Simulation summary

Crystal & Method & Superconducting temperature by anisotropic Eliashberg theory [K] & measured \\
\hline
A15 Cr$_{3}$Ge & anisotropic Eliashberg theory in PBEsol & 0.8 & superconducting temperature = 1.2 K (A15) \\